Computed values

Task: estimate the DFT-r2SCAN result for a neutral Zn vacancy (site 1 of 2) in HfTiIr2Co2Zn2 (P-4m2) (32-atom cell) (remark: doubtful: the average over energy may be far from the value at the Fermi level itself, and can even change the other way).
Answer: DOS within ~0.4 eV of EF 0.366 states/eV per atom

Q: What does DFT-HSE06 give for Au_{Pd} (site 2 of 2) in TiAl3-type TaPd3 (1 in every 27 substituted)?
A: The DOS within ~0.4 eV of EF is 0.277 states/eV per atom.

Q: What does BEEF-vdW give for V_{W}^0 in WB4 (tungsten tetraboride) (P6_3/mmc, hexagonal) (supercell size: 40 atoms)?
A: The DOS within ~0.4 eV of EF is 0.216 states/eV per atom.

Task: estimate the DFT-PBEsol result for Ba_{Sr} in Sr2CaAl9 (R-3m, rhombohedral) (1 in every 8 substituted).
Answer: DOS within ~0.4 eV of EF 0.410 states/eV per atom

Q: What does r²SCAN+D3(BJ) give for V_{Rh}^0 (site 1 of 5) in ScZr3Rh12 (P4/mmm, tetragonal) (supercell size: 32 atoms)?
A: The DOS within ~0.4 eV of EF is 0.839 states/eV per atom.

Q: What does SOGGA give for Pt5S4Se5Te (P3m1, trigonal)?
A: The DOS within ~0.4 eV of EF is 0.283 states/eV per atom.

Task: estimate the DFT-HSE06 result for Pd_{Cu} in Zr2CuP (Amm2, orthorhombic) (1 in every 7 substituted).
Answer: DOS within ~0.4 eV of EF 0.457 states/eV per atom

Q: What does DFT-HSE06 give for Mn_{Al} in tetragonal Pt3Al (P4/mbm, tetragonal) (1 in every 8 substituted)?
A: The DOS within ~0.4 eV of EF is 0.442 states/eV per atom, the spin polarisation in the vicinity of the Fermi level is 0.96 %, the net magnetic moment of the simulation cell (spin only) is 5.171 Bohr magnetons and the maximum local spin moment is 4.368 Bohr magnetons.

Task: estimate the DFT-r2SCAN result for Pt2Co5Cu (Cmmm, orthorhombic).
Answer: DOS within ~0.4 eV of EF 0.882 states/eV per atom, spin polarisation in the vicinity of the Fermi level -70.43 %, ω_max(Γ) of the simulation cell 265.2 cm-1, maximum local spin moment 2.066 Bohr magnetons and E_mix (ref. PtCu3 and PtCo3, both I4/mmm) 53.36 meV per atom

Q: What does DFT-PBEsol give for Fe3NiB2 (Fmm2, orthorhombic)?
A: The DOS within ~0.4 eV of EF is 0.773 states/eV per atom, the spin polarisation in the vicinity of the Fermi level is -22.17 % and the maximum local spin moment is 2.008 Bohr magnetons.

Q: What does DFT-r2SCAN give for V_{La}^0 in MgLa2Pd3As4 (P-4m2, tetragonal) (supercell size: 40 atoms)?
A: The DOS within ~0.4 eV of EF is 0.347 states/eV per atom.

Q: What does HSEsol give for Ge_{Co}^0 (6-fold site) in Ti4Co7Ge3Si3 (R3m, rhombohedral) (supercell size: 34 atoms)?
A: The DOS within ~0.4 eV of EF is 0.466 states/eV per atom.